DFT results

One impact of a neutral 35 eV Ar atom on Si(100)-(2×1) with F-saturated dimers (1 F on each dimer Si) (incident along the normal, aimed at a point 0.1 Å from the highest Si atom, on a line that passes 0.59 Å from F 1.5 Å above the top and 0.10 Å from Si at the top, slab at 0 K, depths below the host's highest atom, negative above it) was studied in r2SCAN molecular dynamics (remark: one trajectory, not a mean), where its projectile kinetic energy at 1 fs equals 35.01 eV, its projectile kinetic energy at 6 fs equals 34.88 eV, its projectile kinetic energy at 11 fs equals 33.12 eV, its projectile kinetic energy at 16.4 fs equals 22.82 eV, its projectile kinetic energy at 19 fs equals 16.35 eV and its projectile kinetic energy at 23.9 fs equals 10.70 eV.
One impact of a neutral 6.8 eV Xe atom on bare Pt(111) (incident at 45° from the normal, on a line that passes 1.59 Å from Pt at the top and 1.69 Å from Pt at the top, slab at 0 K, depths below the host's highest atom, negative above it) was studied in r2SCAN molecular dynamics (remark: one trajectory, not a mean), where its projectile kinetic energy at 113.7 fs equals 3.93 eV, its projectile kinetic energy at 136.4 fs equals 3.38 eV, its projectile kinetic energy at 193.3 fs equals 3.87 eV, its projectile kinetic energy at 246.8 fs equals 4.10 eV, its projectile kinetic energy at 299.8 fs equals 4.07 eV and its projectile kinetic energy at 353.2 fs equals 4.01 eV.
One impact of a neutral 8 eV He atom on pristine W(100) (incident along the normal, on a line that passes 1.41 Å from W at the top and 1.74 Å from W at the top, slab at 0 K, depths below the host's highest atom, negative above it) was studied in r2SCAN molecular dynamics (remark: the total energy wasn't well conserved; one trajectory, not a mean), where its projectile kinetic energy at 24.2 fs equals 1.17 eV, its projectile kinetic energy at 27.3 fs equals 2.91 eV, its projectile kinetic energy at 36.1 fs equals 6.39 eV, its projectile kinetic energy at 39.7 fs equals 7.07 eV, its projectile kinetic energy at 43.2 fs equals 7.35 eV and its projectile kinetic energy at 50 fs equals 7.49 eV.
Within r2SCAN molecular dynamics, one impact of a neutral 35 eV Ar atom on monoclinic-phase HfO₂(1̄11) without adsorbates (incident along the normal, aimed at a point 0.1 Å from the highest atom, which is O, on a line that passes 0.10 Å from O at the top and 1.82 Å from Hf 0.9 Å below the top, slab at 0 K, depths below the host's highest atom, negative above it) (remark: one trajectory, not a mean) is found to have a projectile kinetic energy at 1 fs of 35.00 eV, a projectile kinetic energy at 6 fs of 34.84 eV, a projectile kinetic energy at 11 fs of 33.06 eV, a projectile kinetic energy at 16.5 fs of 22.92 eV, a projectile kinetic energy at 20.5 fs of 11.29 eV and a projectile kinetic energy at 26.1 fs of 3.36 eV.